First-principles data

ordered Ta0.75Nb0.25N [Pmm2] by PBE => lattice parameter a 2.953 Å, cell parameter along the b axis 5.789 Å, c-axis lattice parameter 5.115 Å
ZrSnS2Se2 [P2/m] by PBE+D3(BJ) => lattice parameter a 5.863 Å, cell parameter along the b axis 3.709 Å, c-axis lattice parameter 6.598 Å, crystal density 5.010 g/cm3, average nearest-neighbour interatomic distance 2.621 Å, cell angle beta (conventional cell) 93.67 degrees